## CoPd intermetallic, thin film exposing the (0001) face, ≈8-Å-thick layer, film plane {111} in the underlying cubic frame, outermost Pd exchanged for Ru
PBEsol+DMFT results
long-time d-shell moment in the paramagnet (maximum over sites): 0.673 μB
instantaneous d-shell moment (maximum over sites): 1.631 μB
mass enhancement factor: 1.735

## V₂GaC MAX phase
PBEsol+DMFT results
long-time d-shell moment in the paramagnet (maximum over sites): 0.162 μB
instantaneous d-shell moment (maximum over sites): 1.795 μB